Compound, Space group, System, Functional, Remark, Result
4H-SiC, P63mc, "Al on Si's site next to interstitial O, 4H polytype, charge +1, on the Si site with 4 C at 1.88 to 1.89 Å and the C site with 4 Si at 1.88 to 1.90 Å, atom: C with 1 O at 1.34 Å and 2 Si at 1.84 Å, 1.3 Å from the defect", r2SCAN, -, ground-state partial charge on carbon from Bader analysis -0.58 e
hydroxylated monoclinic ZrO2(-111) surface (4.5 bridging OH/nm²), -, "C atom (in C9H17N2O3Zr; bonded to 2 H, N and O) of the adsorbed product of the step O-Zr(C5H5)(NMe2)2* + O3 → O-Zr(C5H5)(NMe2)(NMeCH2-OOOH)* (earlier: ZrCp(NMe2)3 binds at O-H and loses NMe2 as HNMe2), adsorbate coverage of 0.75 per nm²", r²SCAN on r²SCAN+rVV10 geometries, the product may have lower forms, Bader effective charge of carbon in the ground state 0.72 e; Bader charge of C with the core hole (hole charge included) -0.31 e; increase in the adsorbate's Bader electron population with the core hole (an overestimate of the charge transfer) 0.20
"bare, unpassivated (10-10) AlN", -, "C atom (bonded to 3 H and C; 2.4 Å above the adsorbate-free surface's top heavy atom; one of 2 alike) of intact adsorbed AlEt3, adsorbate coverage of 1.08 per nm²", r²SCAN on r²SCAN+rVV10 geometries, "partly dissociated, with a bond stretched by over 18%; at best metastable, as a reacted form is lower", Bader effective charge of carbon in the ground state -0.02 e; Bader charge of C with the core hole (hole charge included) -1.11 e; increase in the adsorbate's Bader electron population with the core hole (an overestimate of the charge transfer) 0.15; spread of initial-state C 1s binding-energy shifts over like sites (maximum minus minimum) 0.13 eV
bare a-Al2O3, -, "C atom (bonded to 2 H, C and Zn) of intact adsorbed ZnEt2, adsorbate coverage of 0.90 per nm²", r²SCAN on r²SCAN+rVV10 geometries, "one small patch, and a learned potential made the glass; at best metastable, as a reacted form is lower; a bond of the surface opens", Bader effective charge of carbon in the ground state -0.31 e; Bader charge of C with the core hole (hole charge included) -1.15 e; increase in the adsorbate's Bader electron population with the core hole (an overestimate of the charge transfer) 0.13
1 ML H(fcc)/Ru(0001), -, "C atom (in a molecule with no bond to the surface; bonded to 3 C and Ru; one of 2 alike) of intact adsorbed Ru(EtCp)2, adsorbate coverage of 0.99 per nm²", r²SCAN on r²SCAN+rVV10 geometries, the hole is probably overscreened in this small cell, Bader charge of C with the core hole (hole charge included) -1.20 e; increase in the adsorbate's Bader electron population with the core hole (an overestimate of the charge transfer) 0.26
"dehydrated a-SiO2 (strained, exposed Si sites, 1.4 free OH nm⁻²)", -, "C atom (bonded to H, 2 C and Mg; C-C 1.37 to 1.48 Å, C-Mg 2.34 Å) of intact adsorbed MgCp2, adsorbate coverage of 0.69 per nm²", r²SCAN on r²SCAN+rVV10 geometries, "one small patch, and a learned potential made the glass; the surface is metastable, as it has a lower form; partly dissociated, with a bond stretched by over 18%; at best metastable, as a reacted form is lower", Bader effective charge of carbon in the ground state -0.35 e
bare (0001)-oriented slab of hexagonal La2O3, -, "C atom (in C3H9Si; bonded to 3 H and Si; one of 3 alike) of reacted SiMe3Cl (split into C3H9Si (on O) and Cl (on La)), adsorbate coverage of 0.83 per nm²", r²SCAN on r²SCAN+rVV10 geometries, "other products may be lower; a little less sure, as it converged slowly", Bader charge of C with the core hole (hole charge included) -1.43 e; increase in the adsorbate's Bader electron population with the core hole (an overestimate of the charge transfer) 0.12
Co(0001) (clean surface), -, "C atom (bonded to 2 H and 2 C; one of 2 alike) of intact adsorbed butanal, adsorbate coverage of 1.19 per nm²", r²SCAN on r²SCAN+rVV10 geometries, "the hole is probably overscreened in this small cell; a charge-transfer final state, so the main line may lie higher", Bader charge of C with the core hole (hole charge included) -1.05 e; increase in the adsorbate's Bader electron population with the core hole (an overestimate of the charge transfer) 0.55
fluorinated m-HfO2(001) with 7.6 bridging F/nm², -, "C atom (in C5HF6O2; bonded to O and 2 C; one of 2 alike) of reacted hexafluoroacetylacetone (enol) (split into C5HF6O2 (on Hf) and H (on O)), adsorbate coverage of 0.95 per nm²", r²SCAN on r²SCAN+rVV10 geometries, "one of several forms of this termination; the surface is metastable, as it has a lower form; other products may be lower", Bader effective charge of carbon in the ground state 0.82 e; spread of initial-state C 1s binding-energy shifts over like sites (maximum minus minimum) 0.30 eV
bare (0001) face of beta-Si3N4, -, "C atom (in C4H9Si; bonded to 2 H and Si, and to Si of the surface; one of 3 alike) of reacted SiMe4 (split into C4H9Si (on Si) and 3 × H (on N)), adsorbate coverage of 0.67 per nm²", r²SCAN on r²SCAN+rVV10 geometries, "the surface is metastable, as it has a lower form; other products may be lower", Bader effective charge of carbon in the ground state -1.38 e; Bader charge of C with the core hole (hole charge included) -1.67 e; increase in the adsorbate's Bader electron population with the core hole (an overestimate of the charge transfer) 0.27
clean (100) surface of germanium with p(2×2) ordering of buckled dimers, -, "C atom (bonded to H and 2 C; C-C 1.38 to 1.48 Å) of intact adsorbed Pt(MeCp)Me3, adsorbate coverage of 0.78 per nm²", r²SCAN on r²SCAN+rVV10 geometries, "partly dissociated, with a bond stretched by over 18%; at best metastable, as a reacted form is lower", Bader effective charge of carbon in the ground state -0.15 e
Pt(111) (clean surface), -, "C atom (in C2H5Zn; bonded to 2 H, C and Zn) of the adsorbed product of the step ZnEt2 → ZnEt* + Et*, adsorbate coverage of 0.94 per nm²", r²SCAN on r²SCAN+rVV10 geometries, the program warned about the relaxation's electronic state; the product may have lower forms, Bader effective charge of carbon in the ground state -0.25 e; Bader charge of C with the core hole (hole charge included) -1.11 e; increase in the adsorbate's Bader electron population with the core hole (an overestimate of the charge transfer) 0.59
hexagonal zirconium, No. 194, "C trapped at a vacancy, C coordinated by 6 Zr", r2SCAN, -, partial charge on carbon from Bader analysis -2.25 e; C Bader volume 14.4 Å^3
"Si(100)(2×1) with 0.5 ML OH and 0.5 ML H paired on each dimer, with OH confined to one side of the row", -, "C atom (in C2H2; bonded to H and C, and to Si of the surface; one of 2 alike) of reacted C2H2 (inserted into a surface Si-Si bond), adsorbate coverage of 0.85 per nm²", r²SCAN on r²SCAN+rVV10 geometries, "the surface is metastable, as it has a lower form; other products may be lower; less sure, as electrons probably drifted into a level that the hole pulls down", Bader charge of C with the core hole (hole charge included) -1.47 e; increase in the adsorbate's Bader electron population with the core hole (an overestimate of the charge transfer) 0.53
Cu(111) (clean surface), -, "C atom (bonded to 3 H and In; one of 2 alike) of intact adsorbed (3-dimethylaminopropyl)dimethylindium, adsorbate coverage of 1.14 per nm²", r²SCAN on r²SCAN+rVV10 geometries, "partly dissociated, with a bond stretched by over 18%; at best metastable, as a reacted form is lower", Bader effective charge of carbon in the ground state -0.36 e; Bader charge of C with the core hole (hole charge included) -1.20 e; increase in the adsorbate's Bader electron population with the core hole (an overestimate of the charge transfer) 0.54
Mo(110) (clean surface), -, "C atom (bonded to 2 H, N and C; one of 4 alike) of intact adsorbed SiH2(NEt2)2, adsorbate coverage of 0.65 per nm²", r²SCAN on r²SCAN+rVV10 geometries, "at best metastable, as a reacted form is lower", Bader effective charge of carbon in the ground state 0.33 e; Bader charge of C with the core hole (hole charge included) -0.76 e; increase in the adsorbate's Bader electron population with the core hole (an overestimate of the charge transfer) 0.50; spread of initial-state C 1s binding-energy shifts over like sites (maximum minus minimum) 0.06 eV
"bare, unpassivated (100) TiN", -, "C atom (in C4H13N2Si; bonded to 3 H and N; one of 4 alike) of the adsorbed product of the step SiH(NMe2)3 → SiH(NMe2)2* + NMe2*, adsorbate coverage of 0.86 per nm²", r²SCAN on r²SCAN+rVV10 geometries, "the program warned about the relaxation's electronic state; the product may have lower forms; the hole is probably overscreened in this small cell; a charge-transfer final state, so the main line may lie higher", Bader charge of C with the core hole (hole charge included) -0.80 e; increase in the adsorbate's Bader electron population with the core hole (an overestimate of the charge transfer) 0.72